First-principles data

When Ag2CdZrS4 (I-42m, No. 121) is calculated with DFT (LDA) (remark: without LO-TO splitting), the highest Γ-point phonon frequency is 367 cm^-1. When calcium gallate (P21, No. 4) is calculated with DFT-PBEsol, the polycrystalline shear wave velocity is 2.893 km s⁻¹ and the θD from the mean sound velocity is 400.5 K. We ran PET-MAD-S 1.6 (machine-learned potential) on Sr3BN3 (P4/mmm, No. 123) and found that its lowest optical phonon frequency at Γ (imaginary shown as negative) is 80.09 cm^-1, its orientation-averaged phonon thermal conductivity at 300 K is 5.687 W/(m K), its lattice thermal conductivity κ⊥ (normal to c) at 300 K is 6.747 W/(m K), its c-axis lattice thermal conductivity at 300 K is 3.566 W/(m K) and its orientation-averaged phonon thermal conductivity at 300 K for isotopically pure material is 5.714 W/(m K). When Nb2Mo3 (I4/mmm) is calculated with DFT-r2SCAN, the crystal density is 9.547 g/cm^3, the mean distance to the closest neighbouring atom is 2.749 Å, the a is 3.200 Å, the c-axis lattice parameter is 16.09 Å and the average distance from the Nb site to its 8 nearest neighbors is 2.792 Å. We ran PBEsol+DMFT on Nb2W3C2N3 (P3m1, No. 156) and found that its highest long-lived on-site d-electron moment in the paramagnetic (PM) phase is 0.000 μ_B, its largest instantaneous d-shell magnetic moment is 1.617 μ_B and its mass enhancement factor is 1.024. We ran DFT-HSE06 on InGa3Al2P4As2 (Cm) and found that its calculated band gap is 1.86 eV. We ran PET-MAD-S 1.6 (machine-learned potential) on L12 PdCu3 (Pm-3m) and found that its ΔEf is -0.10 eV atom⁻¹. We ran DFT (LDA) on MgZrIrIn (F-43m, No. 216) and found that its C44 is 102.7 GPa and its Poisson's ratio (Voigt–Reuss–Hill average) is 0.342.